Calculated properties

Task: estimate the LDA+SOC result for the Ni-Pd-In compound Ni$_2$PdIn in P4/mmm, no. 123 (in the Ni$_2$AuIn lattice).
Answer: density of electronic states g(E) within roughly 0.2 eV on either side of the Fermi level 1.258 states/eV per atom and largest local spin magnetic moment μ$_{spin}$ 0.002 μ_B

Task: estimate the PBEsol result for Ta3Al5 in Cmmm.
Answer: density of electronic states g(E) within roughly 0.2 eV on either side of the Fermi level 0.493 states/eV per atom, Voigt–Reuss–Hill shear modulus 73.61 GPa, Young's modulus (Voigt–Reuss–Hill average) 189.7 GPa, Voigt-Reuss-Hill Poisson ratio ν$_{VRH}$ 0.288, aggregate compressional wave velocity V$_P$ 5.314 km/s and transverse sound velocity v$_t$ of the polycrystalline aggregate 2.898 km/s

Task: estimate the PBEsol+SOC result for hexagonal FeGe.
Answer: density of electronic states g(E) within roughly 0.2 eV on either side of the Fermi level 0.834 states/eV per atom, largest local spin magnetic moment μ$_{spin}$ 1.466 μ_B and maximum absolute m$_{orb}$ over all atomic sites 0.046 μ_B
Experimentally, FeGe (P6/mmm) has an ordered moment of 1.67 μB (hexagonal, for Fe, 4.2 K).

Q: What does LAK give for the Ru-Ni-Cu-Ga compound RuNiCuGa in F$\bar{4}$3m, no. 216?
A: The density of electronic states g(E) within roughly 0.2 eV on either side of the Fermi level is 0.942 states/eV per atom and the average electron speed at the Fermi level is 3.270 10⁵ m/s.

Task: estimate the PBEsol result for the Y-Pd-Al compound YPd$_2$Al in P6$_3$/mmc, no. 194.
Answer: density of electronic states g(E) within roughly 0.2 eV on either side of the Fermi level 0.560 states/eV per atom

Task: estimate the PBEsol result for the Nb-Mo-Ru compound Nb$_3$MoRu$_2$ in Cmmm, no. 65 ((001) in-plane biaxial strain of -1.5%).
Answer: density of electronic states g(E) within roughly 0.2 eV on either side of the Fermi level 0.724 states/eV per atom, strain energy E$_s$ 8.323 meV/atom and average of the two in-plane principal stresses (tension taken as positive) -5.535 GPa

Task: estimate the HSE06 result for MgTiAuZn in F-43m.
Answer: density of electronic states g(E) within roughly 0.2 eV on either side of the Fermi level 0.393 states/eV per atom, average electron speed at the Fermi level 5.233 10⁵ m/s, Voigt–Reuss–Hill shear modulus 45.88 GPa, Young's modulus (Voigt–Reuss–Hill average) 120.6 GPa, single-crystal elastic constant C11 138.8 GPa and single-crystal elastic constant C12 93.11 GPa

Task: estimate the r²SCAN result for NiAgAl4 in P4/mmm.
Answer: density of electronic states g(E) within roughly 0.2 eV on either side of the Fermi level 0.349 states/eV per atom

Q: What does AM05 give for Hf$_2$Mo$_2$C$_3$ (hafnium molybdenum carbide) in I4/mmm, no. 139?
A: The density of electronic states g(E) within roughly 0.2 eV on either side of the Fermi level is 0.498 states/eV per atom.

Task: estimate the PBEsol result for GePdNi2Si2 in P4mm (on the lattice of PtPdNi2Si2).
Answer: density of electronic states g(E) within roughly 0.2 eV on either side of the Fermi level 0.426 states/eV per atom, direction-averaged Drude plasma frequency 5.351 eV, Drude plasma frequency for light polarized in the basal plane 5.185 eV, ħω_p,c 5.668 eV, direction-averaged ρλ 10.31 10⁻¹⁶ Ω m² and ρ$_{0λ}$ within the basal plane 10.92 10⁻¹⁶ Ω m²

Task: estimate the vdW-DF3-opt1 result for V3Mo5 in Im-3m.
Answer: density of electronic states g(E) within roughly 0.2 eV on either side of the Fermi level 0.548 states/eV per atom

Task: estimate the vdW-DF-cx result for the V-Ta-Ir compound V$_2$TaIr in P4$_2$/mmc, no. 131.
Answer: density of electronic states g(E) within roughly 0.2 eV on either side of the Fermi level 0.721 states/eV per atom

Q: What does PBEsol give for the Sr-Cu-Al compound SrCu$_2$Al in P6$_3$/mmc, no. 194?
A: The density of electronic states g(E) within roughly 0.2 eV on either side of the Fermi level is 0.468 states/eV per atom, the Voigt–Reuss–Hill shear modulus is 27.45 GPa, the Young's modulus (Voigt–Reuss–Hill average) is 71.15 GPa, the single-crystal elastic constant C11 is 138.5 GPa, the single-crystal elastic constant C12 is 53.00 GPa and the single-crystal elastic constant C13 is 20.43 GPa.

Q: What does r2SCAN+D3(BJ) give for the Hf-V-Pt compound Hf$_2$VPt in Fm$\bar{3}$m, no. 225?
A: The density of electronic states g(E) within roughly 0.2 eV on either side of the Fermi level is 0.906 states/eV per atom, the average electron speed at the Fermi level is 3.030 10⁵ m/s, the electron spin polarization in an energy window around E$_F$ is -31.50 % and the largest local spin magnetic moment μ$_{spin}$ is 1.739 μ_B.

Task: estimate the HSEsol result for HfS (hafnium sulfide) in P6$_3$/mmc, no. 194 (in the TiS lattice).
Answer: density of electronic states g(E) within roughly 0.2 eV on either side of the Fermi level 0.277 states/eV per atom and average electron speed at the Fermi level 5.277 10⁵ m/s

Q: What does HSE06 give for PtPdMg$_2$Sr$_2$Si$_4$ in C222, no. 21 ((100) in-plane biaxial strain of +2.25%)?
A: The density of electronic states g(E) within roughly 0.2 eV on either side of the Fermi level is 0.257 states/eV per atom, the strain energy E$_s$ is 10.46 meV/atom and the average of the two in-plane principal stresses (tension taken as positive) is 3.709 GPa.